Si(100)-(2×1) surface made up of H–Si–Si–NH2 dimers with all NH2 groups on one side of the row, gain peak (mostly the symmetric N-H stretch of weakly hydrogen-bonded NH2 bonded to Si) in the infrared difference spectrum (after less before, reacting groups only, field normal to the surface, 20 cm-1 line width) of the step N-H* + MoO2Cl2 → N-MoO2Cl* + HCl, 1.2 nm² cell by r2SCAN+rVV10 (remark: not checked against measurements; this method's intensities are noisy on Si and Ge, and weak ones by twofold or more; the product may have lower forms) -> infrared intensity gained (per cell, as that of one line of the same height) 8.5 km/mol
amorphous SiO2 surface with 4.1 OH groups per nm², gain peak (mostly the Si-H stretch of SiH2 bonded to I and O) in the infrared difference spectrum (after less before, reacting groups only, field normal to the surface, 20 cm-1 line width) of the step O-H* + SiH2I2 → O-SiH2I* + HI, 1.5 nm² cell by r2SCAN+rVV10 (remark: not checked against measurements; one small patch, and a learned potential made the glass; the product may have lower forms) -> infrared intensity gained (per cell, as that of one line of the same height) 43 km/mol